First-principles data

Formula; Symmetry; System; Functional; Remark; Result; observed
rhombohedral caesium hexafluoroosmate(V) (CsOsF₆); R-3m, no. 166; shear strain of +3.6% between the [1-100] and [11-20] directions; r²SCAN; -; wavenumber of the lowest-lying optical phonon at the Brillouin zone centre (negative if imaginary) -38.86 cm⁻¹; -
HfZrSnC; P-6m2; -; HSE06; -; average volume per atom 17.6 A^3/atom; -
orthorhombic MgZn₃S₂Se₂; Fmm2, no. 42; -; r²SCAN; -; average volume per atom 21.9 A^3/atom; -
AgAlP2Se5S; P1; -; rVV10; -; wavenumber of the lowest-lying optical phonon at the Brillouin zone centre (negative if imaginary) 37.27 cm⁻¹; -
NbAuAl; Cmcm; -; PBEsol; -; average volume per atom 16.4 A^3/atom; -
trigonal Si₂CGe; P3m1, no. 156; (0001) biaxial strain, ε = +1.6%; PBEsol; -; "phonon-induced electrical resistivity parallel to the basal plane at 300 K 58.87 uOhm cm; ρ_ph(300 K) along c 159.9 uOhm cm; λ 0.743; electron mean free path λ (300 K) 3.826 nm"; -
CsRbNaIrCl6; F-43m; -; r²SCAN; -; average volume per atom 26.8 A^3/atom; -
MoNi4; I4/m; -; r²SCAN; -; product of resistivity and electron mean free path along the c direction 8.826 10⁻¹⁶ Ω m²; -
tetragonal CaFePtSi₂; I-4m2, no. 119; -; PBEsol; -; calculated VBM–CBM gap 0.00 eV; -
Hf2CuIr; Fm-3m; -; HSE06; -; calculated VBM–CBM gap 0.00 eV; -
MnIr; Cmmm; -; LDA; not the ground state; magnetic moment per atom 0.47 μB per atom; -
Pb2CuS3; Immm; -; LDA; -; wavenumber of the lowest-lying optical phonon at the Brillouin zone centre (negative if imaginary) 37.41 cm⁻¹; -
hexagonal tungsten disulphide (WS₂); P6₃mc, no. 186; keeping the SnS₂ lattice; r2SCAN+rVV10; -; mean density of states in a window of roughly ±0.2 eV centred on E_F 0.695 states/eV per atom; -
monoclinic AgCuC₂; C2/m, no. 12; -; PBEsol; without LO-TO splitting; highest phonon wavenumber at q = 0 (without LO–TO splitting) 528 cm⁻¹; -
In2Al3N5; R3m; at 10 GPa; PBEsol; doubtful; total (electronic + ionic) dielectric constant 9.8; -
rhombohedral NaRhF₆; R-3, no. 148; (0001) biaxial strain, ε = -2.4%; r²SCAN; -; "mean density of states in a window of roughly ±0.2 eV centred on E_F 0.676 states/eV per atom; spin polarization P close to the Fermi level -100 %; largest on-site spin moment 1.097 μB"; -
Zr2NiAu; P4mm; -; r²SCAN; -; calculated VBM–CBM gap 0.00 eV; -
Zr2PtSi2; Immm; -; SevenNet-0 (machine-learned potential); -; "Hill-averaged shear modulus G_H 57.55 GPa; modulus of elasticity (Hill average) 155.2 GPa; VRH Poisson's ratio 0.348; polycrystalline longitudinal sound velocity 5.426 km s⁻¹; transverse wave speed c_T in a polycrystalline solid 2.619 km s⁻¹; Θ_D (elastic) 339.7 K"; -
Ga4SnSb2Te; I-42m; -; PBEsol; -; bulk modulus K 47 GPa; -
monoclinic CdZn₃Se₂Te₂; Pm, no. 6; (010) biaxial strain, ε = -1.2%; DD-r2SCANH; -; calculated direct gap E_g,dir 1.841 eV; -
Cs3RbLi2P2; Pm; -; HSEsol; -; calculated direct gap E_g,dir 1.522 eV; -
orthorhombic Mg₃Y₆Al₂In; Immm, no. 71; -; vdW-DF2; doubtful: it includes the strain energy of another functional's geometry; ΔE_f -0.30 eV per atom; -
rhombohedral Li₂RuCl₆; R-3, no. 148; -; PBEsol; -; calculated VBM–CBM gap 0.00 eV; -
zircon-type lutetium orthophosphate; I4₁/amd, no. 141; at 8 GPa; optB88-vdW; -; calculated VBM–CBM gap 6.33 eV; LuPO4 (I41/amd) at ambient pressure: band gap = 8.3 eV